Compound & Functional & Result \\
\hline
gas-phase protolysis NiCp2 + CH3CH2OH → Ni(CH3CH2O)Cp + CpH & ωB97X-D3(BJ) & Ni–C interatomic distance for the bond that reacts in the first reactant 2.19 angstrom; Mayer bond order of the first reactant's reacting nickel–carbon bond 1.87; net charge on the Ni atom in reactant 1 by Hirshfeld partitioning 0.23 e; length of the reacting H–O bond in the second reactant 0.96 angstrom; Mayer bond order of the second reactant's reacting hydrogen–oxygen bond 0.98 \\
gas-phase ligand exchange Ni(CH2CHCH2)Cp + Ga(CH3)3 → Ni(CH3)Cp + Ga(CH2CHCH2)(CH3)2 & ωB97X-D3(BJ) & Ni–C interatomic distance for the bond that reacts in the first reactant 1.94 angstrom; Mayer bond order of the first reactant's reacting nickel–carbon bond 1.96; net charge on the Ni atom in reactant 1 by Hirshfeld partitioning 0.10 e; length of the reacting Ga–C bond in the second reactant 1.97 angstrom; Mayer bond order of the second reactant's reacting gallium–carbon bond 1.03; Hirshfeld charge at the Ga center of the second reactant 0.52 e \\